Computed values

ωB97M-V/C-PCM//B3LYP-D4 gives the aqueous cleavage of the Si-N bond of Si(CH3)(OH)2-NHSiH3 (a cluster model of SiCN) by F⁻ (3 further explicit waters, etchant at 1 mol/L, associative path) (remark: this method missed its lab check; in ωB97M-V/SMD it lies below a neighboring minimum, so is no barrier from that side) a free energy of the third transition state (Si-N bond breaking with hydrogen transfer) with respect to the isolated reactants at 25 °C of 61.9 kJ/mol.